{"formula": "NbNi12Si3", "sg": "P4/mmm, #123", "xc": "r²SCAN", "nearest neighbours (Ni–Si) [Å]": 2.42, "nearest neighbours (Ni–Ni) [Å]": 2.45, "nearest neighbours (Nb–Ni) [Å]": 2.49}